{"compound": "ruthenium interstitial in amorphous Si2N2O", "system": "charge +3, Fermi level at mid-gap, mean over cells' lowest sites", "method": "HSE06 on r²SCAN geometries", "remark": "not checked against measurements; a learned potential made the glass; the guest binds to a flaw of the glass in some cells", "solution energy (against a free Ru atom) [eV]": 1.94}
{"compound": "elementary step CCHCO* + * → CHC* + CO* on Rh(211)", "method": "rev-vdW-DF2", "remark": "not checked against measurements", "reaction energy (each species adsorbed separately) [eV]": -1.07}
{"compound": "gas-phase dissociative electron attachment e⁻ + SnMeF → SnF⁻ + CH3", "method": "PBE0-D3(BJ)//ωB97X-D3(BJ)", "remark": "not checked against measurements", "thermochemical threshold energy at 0 K [eV]": 1.21}
{"compound": "CH3O* dissociation to CH3* + O* at the (111) surface of platinum", "method": "optB88-vdW//rev-vdW-DF2", "remark": "the same calculation in rev-vdW-DF2 missed its lab check", "activation barrier from the adsorbed reactant [eV]": 1.40}
{"compound": "LuAgPb", "space_group": "P-62m, No. 189", "system": "r2SCAN structure", "method": "LAK", "product ρλ of resistivity and mean free path (constant mean free path, along a) [×10⁻¹⁶ Ω m²]": 125, "product ρλ of resistivity and mean free path (constant mean free path, along c) [×10⁻¹⁶ Ω m²]": 54.9, "product ρλ of resistivity and mean free path (constant mean free path, from the conductivity's mean over directions) [×10⁻¹⁶ Ω m²]": 87.5}
{"compound": "monoclinic HfO2", "system": "Ag interstitial, in its lowest form at each charge", "method": "HSE06", "remark": "the supercell may bias an open shell's anisotropy; not checked against measurements", "transition level above the valence band top at a hydrostatic volume change of -1.5% (+2/+1) [eV]": 1.505, "transition level above the valence band top at a hydrostatic volume change of +1.5% (+2/+1) [eV]": 1.528, "transition level above the valence band top at -2% biaxial strain in the (001) plane (+2/+1) [eV]": 1.513, "transition level above the valence band top at +2% biaxial strain in the (001) plane (+2/+1) [eV]": 1.524, "transition level above the valence band top at -1% strain under uniaxial stress along [100] (+2/+1) [eV]": 1.517, "transition level above the valence band top at +1% strain under uniaxial stress along [100] (+2/+1) [eV]": 1.506}
{"compound": "gaseous AsCl2(NCO)", "system": "name: dichloro(isocyanato)arsine", "method": "ωB97M-V//ωB97X-D3(BJ)", "As 4p share of the extra electron's orbital in the relaxed anion [%]": 72, "Cl 3p share of the extra electron's orbital in the relaxed anion [%]": 16, "root-mean-square radius of the extra electron's orbital in the relaxed anion [Å]": 1.9}
{"compound": "aqueous conversion of [Hf(C2H5O2)(OH)3(H2O)] (distorted octahedral, singlet, ligand bound by 1 alcohol O and 1 alcohol OH, protonated at coordinated alcohol O) to [Hf(C2H5O2)(OH)3(H2O)2] (octahedral, singlet, ligand bound by 1 alcohol O, protonated at alcohol O)", "system": "balanced by liquid water; ligand, in any protonation state: ethylene glycol", "method": "LC-ωPBE-D3(BJ)/SMD//B3LYP-D4 with no outer waters", "remark": "not checked against measurements", "standard Gibbs energy change at 25 °C [kJ/mol]": 11.6}
{"compound": "adsorbate-free Mo (110) facet", "system": "Cl atom (in Cl2Mo; bonded to Mo, and to Mo of the surface) of the adsorbed product of the step MoCl3* → MoCl2* + Cl* (earlier: MoCl5 dissociates at its bond to Cl, then the fragment gives Cl to the face), coverage 0.89 per nm²", "method": "PBEsol ΔSCF on r²SCAN+rVV10 geometries", "remark": "not checked against measurements; the product may have lower forms", "core-level Cl 2p3/2 binding-energy shift (relative to Cl bonded to H in gaseous HCl, after adding the adsorbate-free surface's work function) [eV]": -3.75}
{"compound": "zinc-blende AlAs", "space_group": "F-43m", "system": "interstitial H, charge -1, C2v symmetry, local vibrational mode: the 3rd highest of 4, a bend or wag of H across its bonds to Al and Al", "method": "r²SCAN", "remark": "the cell may be too small", "share of the mode's kinetic energy (on the defect's H)": 0.98, "angle of the motion from a ⟨110⟩ direction (for the defect's H) [degrees]": 0}
{"compound": "NiAl", "space_group": "Pm-3m", "system": "in shear on (112) along [-1-11], other stresses relaxed", "method": "r²SCAN", "strain energy (at 42% shear strain) [meV/atom]": 170.2, "strain energy (at 45.5% shear strain) [meV/atom]": 192.1, "strain energy (at 49% shear strain) [meV/atom]": 214.0, "strain energy (at 52.5% shear strain) [meV/atom]": 236.2}
{"compound": "subsurface interstitial Cl under the Si-terminated tetragonal MoSi2(112) surface", "system": "1.2 Cl atoms/nm², most stable site 2.15 to 4.3 Å deep", "method": "r²SCAN+rVV10 on rescaled rev-vdW-DF2 geometries", "remark": "the same calculation in rev-vdW-DF2 missed its lab check on pure metals; metastable, as a structure with a displaced host atom lies over 1 eV lower", "absorption energy (Cl taken from gaseous HCl minus ½ H2, negative if exothermic) [eV]": 8.23, "energy relative to Cl on the surface [eV]": 9.83}